Relaxed structures from a DFT study of an In dangling bond (backed by two As and one O) near the interface of Al2O3 on In-terminated InAs(001)

They can include metastable forms and reference structures, such as a clean host or a free molecule. Learned potentials proposed many of the starting structures, and made any amorphous part.

A periodic cell (Al62As40HIn48O104, net moment 1 μB), relaxed in HSE06:
255
Lattice="12.2171 0 0 0 12.2171 0 -0.1269 -0.2775 28.9809" pbc="T T T"
In 3.304 5.462 0.034
In 2.687 0.17 0.319
In 9.007 6.086 0.324
In 6.334 8.757 0.485
In 6.152 2.976 0.626
In 11.96 9.037 0.566
In 9.257 11.844 0.623
As 1.409 4.197 1.454
As 4.473 7.334 1.64
As 1.485 10.582 1.806
As 10.744 1.341 1.904
As 4.404 1.466 1.865
As 7.606 4.583 2.036
As 10.613 7.373 2.036
As 7.439 10.597 1.986
In 0.077 5.813 3.229
In 3.028 8.957 3.222
In 2.88 3.002 3.336
In 9.16 2.943 3.356
In 5.955 6.023 3.438
In 9.074 9.018 3.392
In 5.922 12.142 3.43
In 0.036 12.06 3.454
As 1.514 7.432 4.794
As 1.496 1.422 4.942
As 7.575 1.41 4.863
As 10.723 4.417 4.875
As 4.442 4.452 4.915
As 7.531 7.528 4.927
As 4.47 10.489 4.869
As 10.633 10.543 4.901
In 9.115 5.953 6.342
In 12.169 8.948 6.347
In 6.032 2.922 6.391
In 6.039 9.048 6.449
In 2.998 12.052 6.411
In 9.082 12.075 6.405
In 12.146 2.892 6.463
In 2.975 5.994 6.46
As 4.531 1.366 7.931
As 7.577 4.451 7.9
As 10.623 7.454 7.911
As 1.445 10.519 7.892
As 10.589 1.382 7.955
As 1.447 4.434 7.969
As 4.545 7.496 7.97
As 7.561 10.574 7.973
In 2.985 2.886 9.449
In 9.092 8.987 9.439
In 3.028 9.074 9.43
In 12.13 12.04 9.42
In 9.064 2.928 9.463
In 6.065 5.94 9.485
In 12.088 5.907 9.485
In 6.048 12.106 9.518
As 1.502 7.467 10.841
As 1.418 1.368 10.966
As 7.56 1.448 11.041
As 4.534 4.366 10.985
As 7.591 7.465 11.012
As 10.62 10.528 10.95
As 4.49 10.602 11.029
As 10.573 4.381 11.074
In 0.029 8.99 12.348
In 2.962 5.939 12.391
In 6.03 9.007 12.491
In 9.11 12.082 12.47
In 2.964 -0.045 12.553
In 12.101 2.802 12.571
In 6.013 2.907 12.641
In 9.105 5.976 12.613
As 4.386 7.503 13.903
As 10.834 7.496 13.898
As 7.498 10.648 13.938
As 1.442 4.424 13.969
As 1.42 10.554 13.965
As 10.651 1.212 14.185
As 4.455 1.391 14.215
As 7.464 4.522 14.195
In 9.212 9.142 15.161
In 8.761 2.569 15.375
In 3.175 3.284 15.538
In 0.008 5.943 15.527
In 2.947 9.138 15.521
In 5.722 6.006 15.622
H 8.244 7.702 15.642
In 12.015 11.651 15.709
In 5.884 11.876 15.709
O 7.193 1.317 16.011
O 4.743 10.08 16.122
O 10.986 9.904 16.267
O 4.004 5.015 16.5
O 10.904 5.131 16.761
O 6.389 7.537 16.917
O 1.389 6.712 16.988
O 3.772 7.702 17.138
O 1.163 0.067 17.223
Al 5.168 8.754 17.215
O 2.38 2.609 17.35
O 8.313 9.792 17.28
O 8.919 2.649 17.419
O 1.739 9.623 17.476
Al 3.028 6.101 17.576
O 9.738 7.714 17.603
Al 7.951 8.056 17.594
Al 7.253 1.344 17.778
O 11.452 1.789 17.801
O 8.161 5.32 17.819
Al 9.8 5.94 17.754
O 6.003 0.061 17.932
Al 0.917 1.678 17.937
Al 10.721 9.19 17.853
Al 1.327 8.071 18.131
O 8.652 0.449 18.448
Al 1.844 11.14 18.381
Al 8.662 10.944 18.539
Al 8.204 3.765 18.568
O 5.699 9.614 18.611
Al 9.974 1.746 18.711
O 6.714 2.776 18.74
O 10.421 10.655 18.811
O 11.991 8.454 18.912
O 3.414 11.467 18.916
Al 2.923 3.137 18.971
O 2.61 4.878 18.955
Al 5.09 11.227 18.988
O 2.419 7.358 19.317
O 7.556 7.7 19.322
O 5.533 5.122 19.442
O 10.018 5.89 19.498
O 1.582 2.133 19.6
O 9.195 3.031 19.857
Al 6.373 6.505 19.916
O 0.773 11.533 19.874
O 8.024 10.221 19.965
O 4.22 2.646 20.094
Al 5.793 3.535 20.057
Al 6.559 9.159 20.203
Al 11.181 11.512 20.156
O 10.605 0.936 20.307
O 0.227 6.186 20.346
Al 1.938 5.704 20.423
O 5.261 7.822 20.361
O 11.532 3.4 20.473
Al 11.128 5.047 20.549
Al 11.633 7.827 20.568
Al 3.553 7.914 20.553
Al 9.063 6.622 20.846
O 5.533 10.791 20.762
Al 0.813 2.801 21.04
O 9.89 8.166 20.966
O 2.972 9.42 21.244
O 7.462 6.084 21.265
Al 1.53 -0.055 21.404
Al 10.084 2.393 21.36
Al 8.916 9.739 21.437
O 3.093 6.51 21.506
O 10.594 10.542 21.528
O 3.284 0.096 21.618
Al 4.219 1.655 21.65
O 6.685 3.589 21.588
O 1.697 4.234 21.575
O 5.915 1.094 21.664
O 10.11 5.533 21.883
O 7.348 8.811 21.943
Al 4.075 10.664 21.921
O 0.297 8.283 21.968
O 0.826 1.402 22.099
Al 6.587 11.747 22.245
O 8.758 1.681 22.348
O 8.262 11.172 22.355
Al 1.655 9.342 22.519
O 0.84 10.938 22.453
Al 7.065 2.182 22.614
Al 7.078 5.154 22.728
O 3.832 2.712 22.944
O 10.983 2.966 22.912
O 5.276 5.177 23.007
Al 4.027 6.414 22.973
Al 11.419 10.772 23.093
O 4.827 7.919 23.175
O 5.349 10.941 23.167
Al 8.971 0.208 23.445
Al 1.486 4.582 23.357
O 0.119 5.621 23.424
Al 6.536 8.161 23.397
O 10.845 0.218 23.502
O 8.454 4.351 23.525
Al 12.063 1.695 23.637
Al 10.432 4.984 23.593
O 3.006 10.4 23.601
O 7.148 0.594 23.791
Al 0.009 7.445 23.797
Al 4.788 3.744 23.926
O 1.782 8.234 23.851
O 2.834 5.57 24.045
O 7.23 6.628 23.992
O 6.344 2.868 24.192
O 11.5 9.381 24.169
O 1.055 3.141 24.275
O 10.461 6.75 24.292
Al 4.258 11.312 24.446
O 6.587 9.096 24.975
O 8.931 11.367 24.959
O 4.479 0.685 25.056
Al 8.329 3.636 25.125
Al 2.672 9.178 25.071
O 0.636 0.887 25.221
Al 6.489 1.292 25.338
O 10.072 4.151 25.317
Al 7.498 10.484 25.55
O 4.503 4.538 25.558
Al 3.39 5.955 25.728
O 0.352 7.517 25.691
Al 7.328 6.402 25.781
O 3.576 7.752 25.775
O 4.213 10.155 25.779
O 8.174 2.024 25.905
Al 1.298 2.442 25.867
Al 11.984 9.284 25.894
Al 10.466 6.91 26.021
O 1.436 10.149 26.01
O 7.261 4.626 26.189
Al 5.213 8.445 26.174
O 6.448 11.746 26.222
O 11.39 10.935 26.41
Al 0.688 11.784 26.418
O 8.774 7.028 26.548
Al 4.089 1.393 26.624
O 5.863 6.887 26.56
Al 9.716 11.224 26.551
O 5.63 2.248 26.702
O 2.753 2.385 26.722
Al 5.66 4.041 26.781
Al 10.903 4.036 26.84
O 10.716 8.457 26.901
O 8.452 9.998 26.944
O 0.131 3.069 27.007
O 2.288 5.668 27.079
O 11.391 5.713 27.08
Al 5.11 10.988 27.108
Al 0.75 6.617 27.181
Al 8.718 1.84 27.62
O 4.039 -0.025 27.74
O 9.548 0.279 27.705
O 5.513 9.413 27.721
Al 9.141 8.612 27.785
O 0.967 0.365 27.997
O 9.97 3.054 27.967
O 5.011 4.246 28.408
O 0.938 7.624 28.532
O 7.531 1.594 28.836
In 11.945 2.073 28.834
O 8.052 7.763 28.932
O 10.061 9.768 28.974

A periodic cell (Al62As40HIn48O104, charge -1), relaxed in HSE06:
255
Lattice="12.2171 0 0 0 12.2171 0 -0.1269 -0.2775 28.9809" pbc="T T T"
In 3.309 5.471 0.034
In 8.997 5.925 0.002
In 2.677 0.167 0.326
In 6.352 8.761 0.515
In 11.937 8.946 0.632
In 6.19 3.072 0.725
In 9.312 11.803 0.664
As 1.409 4.222 1.472
As 4.482 7.332 1.666
As 1.463 10.567 1.809
As 10.75 1.356 1.921
As 4.406 1.487 1.859
As 10.485 7.28 1.982
As 7.448 10.602 2.009
As 7.664 4.674 2.098
In 0.027 5.859 3.22
In 3.019 8.958 3.228
In 2.869 3.001 3.342
In 9.124 2.941 3.373
In 9.093 8.983 3.391
In 5.909 12.155 3.429
In 5.947 6.002 3.483
In 0.024 12.056 3.462
As 1.501 7.436 4.808
As 7.561 1.398 4.894
As 10.717 4.412 4.886
As 4.466 10.493 4.876
As 10.618 10.543 4.917
As 1.486 1.42 4.954
As 4.408 4.45 4.951
As 7.518 7.542 4.954
In 9.107 5.952 6.337
In 12.161 8.955 6.349
In 6.018 2.924 6.399
In 2.992 12.054 6.413
In 9.072 12.069 6.421
In 12.137 2.896 6.47
In 2.949 6 6.478
In 6.034 9.06 6.466
As 4.522 1.366 7.947
As 7.569 4.454 7.911
As 10.613 7.455 7.919
As 1.439 10.523 7.904
As 10.581 1.384 7.97
As 1.433 4.434 7.994
As 4.534 7.501 7.984
As 7.553 10.578 8.003
In 9.087 8.984 9.446
In 3.022 9.079 9.437
In 12.126 12.046 9.426
In 2.978 2.888 9.458
In 9.057 2.934 9.467
In 6.059 5.944 9.488
In 12.07 5.91 9.492
In 6.04 12.114 9.531
As 1.492 7.47 10.846
As 1.414 1.371 10.982
As 4.53 4.368 10.996
As 7.586 7.465 11.024
As 10.615 10.531 10.958
As 4.483 10.608 11.043
As 7.554 1.458 11.055
As 10.562 4.384 11.091
In 2.95 5.939 12.389
In 0.025 8.996 12.35
In 6.026 9.012 12.491
In 9.107 12.089 12.471
In 2.964 -0.038 12.563
In 12.098 2.807 12.576
In 9.099 5.98 12.623
In 6.011 2.916 12.652
As 4.376 7.506 13.897
As 10.835 7.498 13.904
As 7.495 10.653 13.939
As 1.437 4.427 13.98
As 1.417 10.56 13.969
As 10.649 1.218 14.191
As 4.454 1.398 14.229
As 7.46 4.531 14.211
In 9.221 9.157 15.152
In 8.768 2.582 15.382
In 3.17 3.289 15.548
In 0.006 5.948 15.537
In 2.946 9.141 15.514
In 5.703 6.013 15.617
H 8.259 7.718 15.655
In 12.019 11.663 15.709
In 5.89 11.883 15.713
O 7.205 1.323 16.015
O 4.742 10.086 16.113
O 10.994 9.911 16.264
O 4 5.018 16.513
O 10.898 5.143 16.773
O 6.389 7.548 16.896
O 1.391 6.712 16.994
O 3.773 7.705 17.131
O 1.163 0.075 17.227
Al 5.166 8.76 17.206
O 8.315 9.812 17.266
O 2.382 2.609 17.362
O 8.933 2.656 17.428
O 1.746 9.628 17.482
Al 3.03 6.107 17.593
O 9.74 7.727 17.609
Al 7.953 8.075 17.571
Al 7.268 1.348 17.78
O 11.464 1.807 17.815
Al 9.803 5.956 17.773
Al 10.732 9.194 17.848
O 6.019 0.065 17.935
O 8.168 5.328 17.855
Al 0.925 1.68 17.958
Al 1.339 8.074 18.134
Al 1.853 11.148 18.379
O 8.668 0.456 18.452
Al 8.673 10.951 18.534
Al 8.221 3.766 18.583
O 5.694 9.622 18.601
Al 9.988 1.752 18.723
O 6.732 2.778 18.743
O 10.432 10.66 18.806
O 11.996 8.449 18.902
O 3.424 11.49 18.895
Al 2.932 3.138 18.977
O 2.614 4.875 18.966
Al 5.096 11.234 18.988
O 2.439 7.353 19.31
O 7.545 7.722 19.291
O 5.533 5.123 19.432
O 10.047 5.902 19.513
O 1.596 2.138 19.623
O 9.221 3.041 19.868
Al 6.393 6.505 19.886
O 0.782 11.545 19.869
Al 5.8 3.538 20.049
O 8.03 10.225 19.954
O 4.237 2.639 20.079
Al 6.565 9.158 20.184
Al 11.191 11.513 20.156
O 10.617 0.937 20.313
O 0.244 6.18 20.344
O 5.274 7.815 20.349
Al 1.952 5.699 20.439
O 11.559 3.393 20.505
Al 11.152 5.038 20.556
Al 11.631 7.817 20.552
Al 3.57 7.91 20.553
O 5.536 10.788 20.756
Al 9.091 6.602 20.878
O 9.889 8.159 20.965
Al 0.847 2.815 21.077
O 7.48 6.063 21.23
O 2.98 9.426 21.218
Al 1.535 -0.039 21.405
Al 10.104 2.391 21.379
Al 8.921 9.736 21.426
O 3.109 6.511 21.508
O 10.595 10.542 21.519
O 3.292 0.096 21.599
Al 4.236 1.645 21.634
O 6.697 3.576 21.572
O 1.725 4.25 21.605
O 5.93 1.084 21.653
O 10.136 5.515 21.896
O 0.292 8.303 21.932
O 7.352 8.808 21.921
Al 4.077 10.662 21.92
O 0.834 1.408 22.123
Al 6.596 11.737 22.243
O 8.772 1.671 22.348
O 8.27 11.161 22.348
O 0.836 10.948 22.436
Al 1.647 9.35 22.473
Al 7.078 2.173 22.61
Al 7.082 5.131 22.7
O 3.832 2.703 22.915
O 10.99 2.977 22.945
O 5.285 5.153 23.006
Al 4.045 6.404 22.975
Al 11.419 10.774 23.086
O 4.83 7.919 23.16
O 5.357 10.929 23.161
Al 8.976 0.194 23.449
Al 1.547 4.615 23.405
O 0.16 5.633 23.442
Al 6.537 8.157 23.365
O 10.847 0.218 23.501
O 8.447 4.327 23.518
Al 10.476 4.97 23.605
O 3.005 10.421 23.577
Al 12.073 1.705 23.665
O 7.157 0.573 23.782
Al 0.031 7.458 23.82
O 1.779 8.255 23.799
Al 4.787 3.712 23.924
O 7.234 6.616 23.917
O 2.899 5.604 24.091
O 6.339 2.83 24.175
O 11.49 9.39 24.161
O 1.1 3.155 24.284
O 10.485 6.745 24.282
Al 4.26 11.316 24.436
O 4.478 0.686 25.04
O 6.578 9.059 24.963
O 8.924 11.339 24.954
Al 8.336 3.627 25.125
Al 2.605 9.208 25.054
O 0.592 0.929 25.252
Al 6.492 1.27 25.329
O 10.071 4.163 25.328
Al 7.489 10.452 25.54
O 4.482 4.416 25.562
Al 7.231 6.36 25.694
O 0.419 7.595 25.683
Al 3.605 6.015 25.785
O 3.484 7.834 25.783
O 4.21 10.17 25.764
O 8.183 2.012 25.898
Al 1.324 2.469 25.888
Al 11.95 9.291 25.898
Al 10.371 6.883 26.006
O 1.405 10.205 25.983
O 7.217 4.605 26.149
Al 5.139 8.464 26.102
O 6.439 11.715 26.206
O 5.606 6.76 26.279
O 8.656 7.034 26.446
O 11.358 10.937 26.431
Al 0.649 11.808 26.432
Al 4.104 1.34 26.638
Al 9.681 11.208 26.565
O 5.647 2.181 26.709
O 2.756 2.307 26.766
Al 5.65 3.954 26.782
Al 10.932 4.056 26.847
O 10.651 8.431 26.848
O 8.421 9.986 26.947
O 0.207 3.161 27.03
O 11.433 5.742 26.994
O 2.39 5.723 27.081
Al 0.806 6.643 27.131
Al 5.12 10.943 27.113
Al 8.718 1.83 27.627
O 9.465 0.234 27.733
O 5.516 9.338 27.679
O 4.052 -0.076 27.756
Al 9.116 8.615 27.795
O 10.069 2.944 27.92
O 0.94 0.368 28.017
O 5.026 4.247 28.404
O 0.921 7.618 28.519
O 7.528 1.717 28.845
In 11.971 2.106 28.842
O 8.014 7.74 28.878
O 10.073 9.737 28.965
